First-principles data

Formula & Symmetry & Theory & Calculated minimum direct band gap [eV] \\
\hline
TaGa2SbO8 & Cmmm & r2SCAN0 & 4.667 \\